First-principles data

Within r2SCAN+rVV10, the (01-15) surface of Hg₂In₂S [R-3m] is found to have a work function φ of 3.99 eV.

Within HSE06 hybrid DFT, Ag2ZnSnTe3S [Cm] is found to have a computed band-gap energy of 0.46 eV.

Ho₂Nb₃Si₄ [P2₁/c] was studied in r2SCAN meta-GGA (remark: 4f moments left out), where its magnetic moment equals 0.00 μB/atom.

BiTeO₄ [Cc] was studied in r2SCAN meta-GGA, where its ρ_calc equals 7.90 g/cc, its formation energy ΔE_cp relative to the most competing phases equals -17 meV per atom and its crystal binding energy relative to isolated atoms equals 3.88 eV per atom.

Within r2SCAN meta-GGA, MgV₄O₁₀ [P-1] is found to have a ΔE_f of -2.63 eV per atom.

wakefieldite (YVO₄) was studied in HSE06 hybrid DFT, where its computed band-gap energy equals 4.59 eV. Measurements on YVO4 (I41/amd) find a band gap of 3.8 eV.

Within r2SCAN meta-GGA, the (001) surface of TbAl4 [Imma] is found to have a work function φ of 4.05 eV.

Hf₃SnO₈ [I-42m] was studied in HSE06 hybrid DFT, where its computed smallest direct band-gap energy E_g,dir equals 5.61 eV.